Crystal; System; Method; Remark; Thermodynamic threshold (T = 0 K) [eV]
electron-induced fragmentation of gas-phase NbS into S⁺, a neutral niobium atom and 2 outgoing electrons; -; r²SCAN-D4//ωB97X-D3(BJ); not checked against measurements; 15.76
process ScH(g) + e⁻ → Sc⁺(g) + H(g) + 2e⁻; -; ωB97M-V//ωB97X-D3(BJ); "not checked against measurements; a ground state's spin is unsure; spin-contaminated"; 8.75
gas-phase reaction e + SeO2F2 → SeO2F⁺ + F + 2e with rearrangement of the fragment ion; -; ωB97M-V//ωB97X-D3(BJ); not checked against measurements; 14.01
loss of F⁻ from RuFCl2 on gas-phase electron attachment to leave neutral RuCl2; -; CCSD(T)//ωB97X-D3(BJ); not checked against measurements; -0.08
CH(g) + e⁻ → C(g) + H⁻(g); -; CCSD(T)//ωB97X-D3(BJ); not checked against measurements; 2.70
gas-phase dissociative electron attachment e⁻ + guan → (CH3)2CHNCNCH(CH3)2⁻ + NMe2; parent molecule: the neutral radical of the N,N'-diisopropyl-2-dimethylamidoguanidinato ligand; ωB97M-V//ωB97X-D3(BJ); not checked against measurements; 1.23
gas-phase ion-pair formation e⁻ + MgCl(OiPr) → Mg(OiPr)⁺ (rearranged) + Cl⁻ + e⁻; -; B2GP-PLYP-D3(BJ)//ωB97X-D3(BJ); not checked against measurements; 8.37
the gas-phase dissociative electron attachment e⁻ + Sn(iPr)(NMe2)3 → Sn(iPr)(NMe2)2 + NMe2⁻; -; B2GP-PLYP-D3(BJ)//ωB97X-D3(BJ); not checked against measurements; 2.07
gas-phase reaction e + MoH5 → MoH4⁺ + H + 2e with rearrangement of the fragment ion; -; r²SCAN-D4//ωB97X-D3(BJ); not checked against measurements; 10.18
loss of H⁻ from TiHCl2 on gas-phase electron attachment to leave neutral TiCl2; -; PBE0-D3(BJ)//ωB97X-D3(BJ); not checked against measurements; 1.75
gas-phase dissociative ionization e⁻ + Hf(EtCp)(NMe2)2 → Hf(NMe2)2⁺ + EtCp + 2 e⁻; -; r²SCAN-D4//ωB97X-D3(BJ); not checked against measurements; 9.79
gas-phase dissociative ionization e⁻ + furan → C4H3O⁺ (SMILES [c]1ccoc1) + H + 2 e⁻; -; r²SCAN-D4//ωB97X-D3(BJ); -; 13.66
Ga⁺ + O2CH + 2e⁻ product channel in the electron ionization of gas-phase Ga(O2CH); -; CCSD(T)//ωB97X-D3(BJ); not checked against measurements; 10.87
the gas-phase dissociative ionization e⁻ + Ru(dmbd)(CO)3 → Ru(dmbd)(CO)2⁺ + CO + 2 e⁻; dmbd: 2,3-dimethylbutadiene; r²SCAN-D4//ωB97X-D3(BJ); not checked against measurements; 8.88
the gas-phase dissociative ionization e⁻ + CHFI2 → CHFI⁺ + I + 2 e⁻; -; CCSD(T)//ωB97X-D3(BJ); -; 10.12
gas-phase DEA reaction NbF5(CO) + e⁻ → NbF4(CO)⁻ + F; -; r²SCAN-D4//ωB97X-D3(BJ); not checked against measurements; 2.91
gas-phase dissociative ionization e⁻ + HfMeCl3 → HfCl3⁺ + CH3 + 2 e⁻; -; r²SCAN-D4//ωB97X-D3(BJ); not checked against measurements; 10.97
gas-phase dissociative ionization e⁻ + i-C3F7CN → CF3CFCN⁺ + CF3 + 2 e⁻; parent molecule: heptafluoroisobutyronitrile; ωB97M-V//ωB97X-D3(BJ); -; 13.68
the gas-phase dissociative electron attachment e⁻ + In(CH2SiMe3)Cl2 → InCl2 + CH2SiMe3⁻; -; ωB97M-V//ωB97X-D3(BJ); not checked against measurements; 1.93
gas-phase dissociative electron attachment e⁻ + Cu(acac)(CNMe) → Cu(acac)⁻ + CNMe; CNMe: methyl isocyanide, acac: acetylacetonato; ωB97M-V//ωB97X-D3(BJ); not checked against measurements; 1.37
the gas-phase ion-pair formation e⁻ + GeH(OMe)3 → GeH(OMe)2⁻ + OCH3⁺ (rearranged) + e⁻; -; PBE0-D3(BJ)//ωB97X-D3(BJ); not checked against measurements; 8.99
reaction RuO2(OH)2(g) + e⁻ → RuO(OH)2⁺(g) + O(g) + 2e⁻; -; CCSD(T)//ωB97X-D3(BJ); "not checked against measurements; some of this molecule's thresholds have a large triples correction"; 13.50
the gas-phase dissociative ionization e⁻ + HfO2 → HfO⁺ + O + 2 e⁻; -; B2GP-PLYP-D3(BJ)//ωB97X-D3(BJ); not checked against measurements; 13.21
the gas-phase dissociative electron attachment e⁻ + MoH2Cl → MoH2⁻ + Cl; -; ωB97M-V//ωB97X-D3(BJ); not checked against measurements; 2.96
gas-phase EI fragmentation pathway NbOBr + e⁻ → NbO + Br⁺ + 2e⁻; -; B2GP-PLYP-D3(BJ)//ωB97X-D3(BJ); not checked against measurements; 15.60
ion-pair production in the gas phase (e + TiClBr → TiBr⁺ + Cl⁻ + e); -; CCSD(T)//ωB97X-D3(BJ); not checked against measurements; 8.61
gas-phase dissociative electron attachment e⁻ + AlH2(NEt2) → AlH2 + NEt2⁻; -; PBE0-D3(BJ)//ωB97X-D3(BJ); not checked against measurements; 3.20
gas-phase dissociative electron attachment e⁻ + Cu(NMe2) → Cu + NMe2⁻; -; B2GP-PLYP-D3(BJ)//ωB97X-D3(BJ); not checked against measurements; 1.46
gas-phase dissociative electron attachment e⁻ + Cu(thd) → Cu⁻ + thd; thd: 2,2,6,6-tetramethyl-3,5-heptanedionato; ωB97M-V//ωB97X-D3(BJ); not checked against measurements; 2.37
the gas-phase ion-pair formation e⁻ + Au(OH) → Au⁺ + OH⁻ + e⁻; -; PBE0-D3(BJ)//ωB97X-D3(BJ); not checked against measurements; 9.95
gas-phase dissociative ionization e⁻ + Co(CO)(NO)(NCMe) → Co(CO)(NCMe) + NO⁺ + 2 e⁻; NCMe: acetonitrile; B2GP-PLYP-D3(BJ)//ωB97X-D3(BJ); "not checked against measurements; the double hybrid and the other functionals disagree; spin-contaminated"; 10.05
reaction InCl2(OH)(g) + e⁻ → InCl(OH)⁺(g) + Cl(g) + 2e⁻; -; B2GP-PLYP-D3(BJ)//ωB97X-D3(BJ); not checked against measurements; 11.58